With DFT (PBEsol), we obtain for the (11-20) surface of NaSmSe2 (space group R-3m) (4.2 Å film) a density of states within about 0.2 eV of the Fermi level of 2.091 states/eV per atom, a spin polarisation near the Fermi level of 99.97 % and a largest spin moment on one atom of 5.310 μB.
Calculations on the (010) facet of monoclinic InPt2Sn3Sr2 (space group Cm, No. 8) (11.1 Å film) with HSE06 hybrid DFT yield a density of states within about 0.2 eV of the Fermi level of 0.364 states/eV per atom.
With DFT-LDA, we obtain for a thin (001)-oriented layer of Se4Zr3 (about 12 Å thick) a density of states within about 0.2 eV of the Fermi level of 0.397 states/eV per atom.
With BEEF-vdW, we obtain for the (11-20) facet of rhombohedral AuBa2Si (space group R3m, No. 160) (8.9 Å film) a density of states within about 0.2 eV of the Fermi level of 0.685 states/eV per atom.
Calculations on the (111) surface of L12 Fe3Ni (space group Pm-3m) (6.0 Å film) with WC yield a density of states within about 0.2 eV of the Fermi level of 1.213 states/eV per atom, a spin polarisation near the Fermi level of -46.89 % and a largest spin moment on one atom of 2.604 μB.
With PBEsol+SOC, we obtain for tetragonal Ba2CoN2 (space group I4/mmm, No. 139) a density of states within about 0.2 eV of the Fermi level of 0.614 states/eV per atom, a largest spin moment on one atom of 0.790 μB and a largest orbital moment on one atom, in size of 0.007 μB.
Calculations on the (110) facet of tetragonal SSiY2 (space group I41/amd, No. 141) (9.9 Å film) with optB88-vdW yield a density of states within about 0.2 eV of the Fermi level of 0.492 states/eV per atom.
With HSE06 hybrid DFT, we obtain for the (11-20) facet of trigonal As2LaPd2Sr (space group P-3m1, No. 164) (8.6 Å film) a density of states within about 0.2 eV of the Fermi level of 0.353 states/eV per atom.
With DFT (PBEsol), we obtain for the (11-20) facet of hexagonal AuC2SiV4 (space group P-6m2, No. 187) (5.8 Å film) a density of states within about 0.2 eV of the Fermi level of 0.973 states/eV per atom.
Calculations on the (001) surface of Ta2W3 (space group P4/mmm) (8.0 Å film) with optB88-vdW yield a density of states within about 0.2 eV of the Fermi level of 1.398 states/eV per atom.
With r2SCAN+D3(BJ), we obtain for the (100) surface of Ti2Mo3Si3 (space group Ibam) (9.6 Å film) a density of states within about 0.2 eV of the Fermi level of 0.850 states/eV per atom.
Calculations on DyCuSn (space group P63mc) with r2SCAN meta-GGA yield a density of states within about 0.2 eV of the Fermi level of 2.098 states/eV per atom, a spin polarisation near the Fermi level of -88.25 % and a largest spin moment on one atom of 4.712 μB.
Calculations on tetragonal AgCa2 (space group I4/mcm, No. 140) with r2SCAN meta-GGA yield a density of states within about 0.2 eV of the Fermi level of 0.718 states/eV per atom.
Calculations on the (010) facet of orthorhombic B2FeMn (space group Amm2, No. 38) (8.7 Å film) with r2SCAN+rVV10 yield a density of states within about 0.2 eV of the Fermi level of 0.419 states/eV per atom, a spin polarisation near the Fermi level of -21.53 % and a largest spin moment on one atom of 3.345 μB.
With HSE06 hybrid DFT, we obtain for the (010) surface of WPt2 (space group Immm) (9.9 Å film) a density of states within about 0.2 eV of the Fermi level of 0.535 states/eV per atom.
Calculations on the (010) facet of orthorhombic AlAu (space group Pnma, No. 62) (3.5 Å film) with MGGAC (remark: doubtful) yield a density of states within about 0.2 eV of the Fermi level of 0.383 states/eV per atom.
Calculations on ErAu2In (space group Fm-3m) with vdW-DF-cx+U yield a density of states within about 0.2 eV of the Fermi level of 1.048 states/eV per atom, a mean Fermi velocity of 3.812 10⁵ m/s, a spin polarisation near the Fermi level of -58.57 % and a largest spin moment on one atom of 2.940 μB.
Calculations on the (10-10) facet of trigonal Mg2Pd2Sc (space group P-3m1, No. 164) (11.7 Å film) with DFT (PBEsol) yield a density of states within about 0.2 eV of the Fermi level of 0.483 states/eV per atom.
Calculations on the (100) surface of Y2Pt2In (space group P4/mbm) (15.4 Å film) with r2SCAN meta-GGA (remark: doubtful) yield a density of states within about 0.2 eV of the Fermi level of 0.552 states/eV per atom.
Calculations on the (010) facet of monoclinic GaNi4Ta (space group C2/m, No. 12) (7.8 Å film) with r2SCAN meta-GGA yield a density of states within about 0.2 eV of the Fermi level of 0.742 states/eV per atom.
Calculations on the (001) facet of orthorhombic CoMo5Ta6 (space group Immm, No. 71) (6.7 Å film) with r2SCAN meta-GGA yield a density of states within about 0.2 eV of the Fermi level of 0.924 states/eV per atom, a spin polarisation near the Fermi level of -5.43 % and a largest spin moment on one atom of 1.650 μB.
With HSE12s, we obtain for the (10-10) facet of rhombohedral Mo6Nb (space group R-3, No. 148) (10.2 Å film) a density of states within about 0.2 eV of the Fermi level of 0.598 states/eV per atom.
Calculations on the (11-20) facet of hexagonal AsLaNZn (space group P63mc, No. 186) (10.0 Å film) with GAM yield a density of states within about 0.2 eV of the Fermi level of 0.833 states/eV per atom.
Calculations on the (110) facet of tetragonal Fe4Hf5Ta (space group P4/mmm, No. 123) (6.6 Å film) with HSE06 hybrid DFT yield a density of states within about 0.2 eV of the Fermi level of 0.471 states/eV per atom, a spin polarisation near the Fermi level of 4.42 % and a largest spin moment on one atom of 2.577 μB.
With WC, we obtain for hexagonal AgIn3Pt2Y3 (space group P-62m, No. 189) a density of states within about 0.2 eV of the Fermi level of 0.537 states/eV per atom.
Calculations on the (10-10) facet of rhombohedral CoRu5 (space group R32, No. 155) (6.6 Å film) with r2SCAN meta-GGA yield a density of states within about 0.2 eV of the Fermi level of 1.080 states/eV per atom, a spin polarisation near the Fermi level of 7.50 % and a largest spin moment on one atom of 2.075 μB.
With HSE06 hybrid DFT, we obtain for the (001) facet of orthorhombic Al4CrHf (space group Pmma, No. 51) (19.7 Å film) a density of states within about 0.2 eV of the Fermi level of 0.328 states/eV per atom, a spin polarisation near the Fermi level of 4.15 % and a largest spin moment on one atom of 3.691 μB.
With DFT-LDA, we obtain for the (001) facet of tetragonal Hf2Ir (space group I4/mmm, No. 139) (10.4 Å film) a density of states within about 0.2 eV of the Fermi level of 0.901 states/eV per atom.
Calculations on the (100) facet of orthorhombic Pd3Ta (space group Pmmn, No. 59) (11.3 Å film) with DFT (PBEsol) yield a density of states within about 0.2 eV of the Fermi level of 0.529 states/eV per atom.
Calculations on the (100) surface of Ni7Ge2Si (space group I4/mmm) (3.6 Å film) with r2SCAN meta-GGA yield a density of states within about 0.2 eV of the Fermi level of 0.928 states/eV per atom.
Calculations on monoclinic Ag2Al4Cu3Ti (space group Cm, No. 8) with DFT (PBEsol) yield a density of states within about 0.2 eV of the Fermi level of 0.526 states/eV per atom, a shear modulus (Hill average) of 28.92 GPa, a Young's modulus (Hill average) of 79.83 GPa, a Poisson's ratio (Hill average) of 0.380, a longitudinal speed of sound in a polycrystal of 4.900 km/s and a transverse speed of sound in a polycrystal of 2.156 km/s.
Calculations on the (100) facet of tetragonal AgAlRuTi (space group I-4m2, No. 119) (3.7 Å film) with HSE06 hybrid DFT (remark: doubtful) yield a density of states within about 0.2 eV of the Fermi level of 0.304 states/eV per atom.